Computed values

formula & system & theory & remark & log10 kf(200 °C) in s⁻¹ & log10 kf(300 °C) in s⁻¹ & log10 kf(400 °C) in s⁻¹ \\
\hline
reaction AlH3(N(CH3)3)* → AlH3* + N(CH3)3* on Al/Ir-terminated IrAl(110) precovered with 6.8 Cl per nm² & 1.02 nm² of surface per periodic cell & harmonic transition-state theory on RPBE//rev-vdW-DF2 & it may split as it lands; may be too fast, as any rise to the separated fragments isn't counted & 11.2 & 11.7 & 12.2 \\